DFT results

Compound; Symmetry; System; Method; Result
Cu3TaSeS3; R3m; -; PBE; "harmonic mean of the directional hole effective masses 0.781 m_e; Hill shear modulus 23.97 GPa; Young's modulus (Voigt–Reuss–Hill average) 59.29 GPa; max. Γ phonon freq. (computed cell) 404.6 cm^-1; mixing energy relative to Cu3TaS4 and Cu3TaSe4 in the P-43m structure -2.427 meV atom⁻¹; Hill-averaged Poisson ratio 0.237"
HfSe2; No. 164; Br(Se), -3% (0001) epitaxial strain, dopant fraction 1/18; PBE+D3(BJ); "cell length a 3.604 angstrom; unit-cell edge length c 6.176 angstrom; mean dopant–neighbour distance over the 3 closest atoms 2.759 angstrom; volume change per atom 0.528 %"
Sn2CaBaO6; No. 121; -; r²SCAN+D3(BJ)-ATM; formation energy -2.48 eV per atom
Ti3CN2; No. 12; -; PBEsol; volume per atom 9.5 Å³ per atom